Relaxed structures from a DFT study of the aqueous equilibrium [WO3(OH)]⁻ + C2H6O2 ⇌ [WO2(C2H4O2)(OH)(H2O)]⁻; ligand, in any protonation state: ethylene glycol

They can include metastable forms and fragments. Learned potentials proposed many of the starting structures.

A dissolved species (2 C, 5 H, 5 O and 1 W atoms, charge -1, singlet), relaxed in B3LYP-D4 in a continuum of water:
13
pbc="F F F"
W 0.88 -1.206 -0.184
O 0.018 0.458 -0.927
C -0.612 1.365 -0.036
C -1.038 0.542 1.175
O 0.004 -0.399 1.378
H -1.475 1.847 -0.526
H 0.103 2.154 0.264
H -1.987 0.01 0.973
H -1.168 1.162 2.078
O 1.703 -1.148 -1.957
O -0.076 -2.67 -0.321
O 2.361 -1.553 0.693
H 1.288 -0.563 -2.609

A dissolved species (2 C, 5 H, 5 O and 1 W atoms, charge -1, singlet), relaxed in B3LYP-D4 in a continuum of water:
13
pbc="F F F"
W -0.07 0.29 -2.007
O -1.086 -0.204 -0.49
C -1.002 -0.187 0.933
C 0.405 0.059 1.456
O 1.324 -0.976 1.119
H -1.378 -1.158 1.295
H -1.666 0.608 1.314
H 0.772 1.033 1.085
H 0.353 0.113 2.554
O -0.054 2.041 -2.234
O -0.764 -0.481 -3.436
O 1.594 -0.262 -1.771
H 1.572 -0.876 0.181

A dissolved species (2 C, 7 H, 6 O and 1 W atoms, charge -1, singlet), relaxed in B3LYP-D4 in a continuum of water:
16
pbc="F F F"
W 0.401 0.506 1.277
O -0.579 -0.96 0.251
C -0.137 -1.27 -1.054
C 1.355 -0.941 -1.09
O 1.52 0.24 -0.321
H -0.319 -2.334 -1.287
H -0.683 -0.661 -1.8
H 1.941 -1.762 -0.634
H 1.72 -0.777 -2.117
O 0.926 2.18 1.482
O -1.31 0.636 2.223
O 1.329 -0.405 2.45
O -1.011 1.758 -0.49
H -1.988 -0.009 1.974
H -1.384 2.564 -0.1
H -1.783 1.236 -0.763

A dissolved species (2 C, 9 H, 7 O and 1 W atoms, charge -1, singlet), relaxed in B3LYP-D4 in a continuum of water:
19
pbc="F F F"
W -0.902 -0.101 -1.58
O -0.018 1.162 -0.35
C 0.36 1.344 0.99
C 1.646 0.595 1.326
O 1.526 -0.816 1.143
H -0.451 1.017 1.666
H 0.533 2.419 1.178
H 1.899 0.775 2.383
H 2.473 0.982 0.705
O -0.671 0.775 -3.076
O -2.607 0.675 -0.931
O -1.727 -1.577 -2.078
O -1.152 -1.285 0.659
O 0.881 -1.049 -1.453
H -2.492 1.516 -0.463
H -1.352 -2.213 0.464
H -0.256 -1.29 1.066
H 1.446 -0.982 0.167
H 0.864 -1.947 -1.816

A dissolved species (2 C, 5 H, 5 O and 1 W atoms, charge -1, singlet), relaxed in B3LYP-D4 in a continuum of water:
13
pbc="F F F"
W -0.868 -1.855 -0.351
O -0.764 1.731 -0.292
C 0.386 1.501 0.518
C 1.266 0.361 0.029
O 0.67 -0.92 0.232
H 0.985 2.425 0.492
H 0.093 1.316 1.567
H 1.495 0.488 -1.043
H 2.212 0.375 0.594
O -1.035 -3.331 0.604
O -2.289 -0.825 -0.116
O -0.751 -2.267 -2.064
H -1.4 1.001 -0.171

A dissolved species (2 C, 7 H, 6 O and 1 W atoms, charge -1, singlet), relaxed in B3LYP-D4 in a continuum of water:
16
pbc="F F F"
W 0.473 0.826 1.068
O -0.885 1.267 -0.289
C -1.845 0.286 -0.647
C -1.123 -1.06 -0.598
O -0.248 -1 0.508
H -2.252 0.504 -1.648
H -2.678 0.302 0.082
H -0.552 -1.224 -1.533
H -1.838 -1.894 -0.489
O 1.925 -0.259 1.812
O 1.401 2.297 0.76
O -0.436 1.163 2.525
O 1.765 0.234 -1.093
H 1.8 -1.219 1.779
H 2.693 0.502 -1
H 1.799 -0.725 -1.238

A dissolved species (2 C, 7 H, 6 O and 1 W atoms, charge -1, singlet), relaxed in B3LYP-D4 in a continuum of water:
16
pbc="F F F"
W 0.496 -0.623 1.056
O -1.625 0.718 -1.493
C -0.425 0.735 -2.26
C 0.816 1.095 -1.455
O 1.215 0.054 -0.568
H -0.555 1.496 -3.046
H -0.266 -0.239 -2.757
H 0.641 2.023 -0.882
H 1.65 1.268 -2.155
O 1.725 -1.842 1.45
O 0.459 0.831 2.072
O -1.106 -1.197 0.504
O -0.415 -1.624 3.111
H -1.568 -0.001 -0.826
H 0.193 -1.514 3.86
H -1.234 -1.18 3.387

A dissolved species with 12 outer waters (2 C, 29 H, 17 O and 1 W atoms, charge -1, singlet), relaxed in B3LYP-D4 in a continuum of water:
49
pbc="F F F"
W -0.117 -0.812 -0.157
O -0.193 1.071 -0.886
C -0.904 2.081 -0.176
C -1.94 1.352 0.667
O -1.272 0.19 1.144
H -1.37 2.78 -0.888
H -0.202 2.642 0.465
H -2.81 1.056 0.053
H -2.291 1.959 1.516
O 1.265 -1.022 -1.475
O -1.35 -1.89 -0.773
O 0.742 -1.576 1.165
H 1.128 -0.865 -2.459
O -2.95 -1.288 -2.987
H -2.967 -0.308 -3.096
H -2.43 -1.45 -2.17
O -2.95 1.46 -3.368
H -1.991 1.663 -3.484
H -3.361 1.681 -4.217
O 3.156 -1.56 2.609
H 2.32 -1.53 2.1
H 2.884 -1.864 3.502
O 0.476 1.187 3.092
H -0.154 0.821 2.433
H 1.301 1.335 2.574
O -1.163 -2.236 -4.803
H -1.497 -2.062 -5.696
H -1.867 -1.896 -4.189
O 0.955 -0.639 -4.076
H 0.213 -1.216 -4.383
H 0.571 0.266 -4.036
O 2.686 1.776 1.534
H 2.981 1.173 0.807
H 2.445 2.601 1.086
O -0.218 1.765 -3.446
H 0.2 2.633 -3.554
H -0.115 1.527 -2.482
O 0.102 -0.658 4.997
H -0.122 -0.192 5.817
H 0.339 0.055 4.342
O 3.561 0.096 -0.46
H 4.003 0.597 -1.161
H 2.772 -0.311 -0.894
O 2.274 -2.311 5.172
H 1.462 -1.746 5.165
H 1.946 -3.222 5.2
O -2.184 -1.256 3.348
H -1.912 -0.751 2.55
H -1.451 -1.108 3.98

A dissolved species with 12 outer waters (2 C, 29 H, 17 O and 1 W atoms, charge -1, singlet), relaxed in B3LYP-D4 in a continuum of water:
49
pbc="F F F"
W 0.678 -0.789 -0.234
O -0.215 0.93 -0.751
C -0.85 1.729 0.241
C -1.285 0.769 1.34
O -0.249 -0.198 1.412
H -1.705 2.265 -0.202
H -0.13 2.469 0.629
H -2.236 0.273 1.083
H -1.396 1.275 2.312
O 1.56 -0.577 -1.93
O -0.271 -2.232 -0.553
O 2.119 -1.212 0.694
H 1.035 -0.418 -2.76
O 2.934 2.977 0.411
H 2.927 2.232 1.054
H 2.908 2.565 -0.486
O 2.869 1.91 -2.153
H 2.042 2.275 -2.541
H 2.618 0.972 -2.014
O 1.06 4.939 0.738
H 1.735 4.223 0.627
H 1.576 5.757 0.79
O -1.882 -1.687 -2.906
H -1.32 -2.006 -2.171
H -2.591 -1.184 -2.44
O -2.761 -2.495 3.192
H -1.802 -2.334 3.392
H -2.944 -3.385 3.53
O -0.154 -1.81 3.59
H 0.528 -2.459 3.308
H -0.172 -1.168 2.838
O -3.747 -0.461 -1.24
H -4.67 -0.62 -1.487
H -3.546 -1.136 -0.544
O 2.945 0.909 2.291
H 2.712 0.106 1.77
H 3.847 0.75 2.607
O 0.019 -0.216 -4.137
H 0.304 -0.68 -4.939
H -0.75 -0.737 -3.778
O 0.22 2.374 -3.014
H 0.147 1.644 -3.66
H 0.033 1.902 -2.164
O 1.93 -3.343 2.484
H 2.053 -2.648 1.799
H 1.625 -4.121 1.994
O -2.905 -2.454 0.426
H -1.968 -2.426 0.14
H -2.872 -2.449 1.413

A dissolved species with 12 outer waters (2 C, 31 H, 18 O and 1 W atoms, charge -1, singlet), relaxed in B3LYP-D4 in a continuum of water:
52
pbc="F F F"
W 0.806 -0.07 0.534
O 0.028 -1.58 -0.694
C 0.631 -1.771 -1.967
C 2.064 -1.27 -1.854
O 2.011 -0.075 -1.085
H 0.601 -2.836 -2.25
H 0.08 -1.192 -2.73
H 2.694 -2.012 -1.332
H 2.505 -1.061 -2.842
O 1.3 1.57 0.943
O -0.833 -0.19 1.523
O 1.817 -1.085 1.537
O -0.625 1.085 -0.99
H -1.3 -1.035 1.796
H -0.907 1.995 -0.734
H -1.442 0.575 -1.17
O -4.323 -1.396 0.786
H -4.499 -0.49 1.134
H -3.745 -1.247 0.002
O -1.197 3.664 -0.24
H -1.712 4.198 -0.863
H -0.245 3.911 -0.379
O -4.74 1.205 1.685
H -5.136 1.251 2.568
H -3.833 1.597 1.788
O 1.504 3.857 -0.507
H 1.685 3.413 -1.367
H 1.515 3.093 0.12
O -0.657 -3.865 0.489
H -0.409 -3.031 -0.001
H -1.015 -4.47 -0.177
O -2.199 2.148 1.942
H -1.695 1.31 1.805
H -1.895 2.737 1.221
O -2.52 -0.947 -1.263
H -1.636 -1.337 -1.025
H -2.716 -1.267 -2.155
O 2.009 2.167 -2.693
H 1.232 2.124 -3.27
H 1.952 1.353 -2.137
O -2.184 -2.356 2.227
H -1.759 -3.021 1.638
H -3.019 -2.093 1.765
O 4.453 0.994 -0.515
H 3.57 0.601 -0.731
H 4.459 1.848 -0.972
O 4.485 1.363 2.227
H 5.411 1.266 2.494
H 4.492 1.236 1.248
O 1.927 -3.889 1.62
H 1.967 -2.908 1.622
H 1.044 -4.066 1.231

A dissolved species with 12 outer waters (2 C, 31 H, 18 O and 1 W atoms, charge -1, singlet), relaxed in B3LYP-D4 in a continuum of water:
52
pbc="F F F"
W 0.66 -0.205 0.24
O 0.639 -1.755 -1.016
C 1.368 -1.694 -2.221
C 2.564 -0.784 -1.936
O 2.087 0.247 -1.086
H 1.692 -2.703 -2.53
H 0.742 -1.272 -3.027
H 3.361 -1.346 -1.416
H 2.982 -0.349 -2.859
O 0.621 1.521 0.716
O -1.056 -0.784 0.909
O 1.681 -0.92 1.49
O -0.712 0.558 -1.544
H -1.537 -1.57 0.538
H -1.342 1.289 -1.323
H -1.274 -0.173 -1.906
O -0.59 2.589 2.927
H -0.047 2.243 2.18
H -0.57 3.553 2.822
O 0.097 3.848 -0.622
H 0.26 3.081 -0.026
H 0.66 3.606 -1.389
O -0.279 -4.763 0.139
H 0.469 -4.37 0.657
H -0.526 -5.567 0.62
O 1.837 -3.665 1.49
H 1.793 -2.678 1.512
H 1.887 -3.933 2.42
O -2.257 -1.497 -2.482
H -2.33 -2.074 -1.685
H -3.165 -1.227 -2.683
O -2.398 2.608 -0.878
H -2.558 2.259 0.03
H -1.616 3.201 -0.796
O 1.934 2.639 -2.398
H 1.594 2.42 -3.278
H 1.967 1.771 -1.919
O -2.693 1.335 1.596
H -2.171 0.535 1.345
H -2.067 1.848 2.159
O -4.993 0.652 2.94
H -4.173 0.905 2.448
H -5.72 0.962 2.38
O 4.176 0.335 1.891
H 3.352 -0.186 1.788
H 3.906 1.231 1.594
O 3.077 2.792 1.032
H 3.354 3.008 0.129
H 2.191 2.376 0.921
O -2.249 -2.953 -0.142
H -3.06 -3.277 0.278
H -1.566 -3.669 -0.026
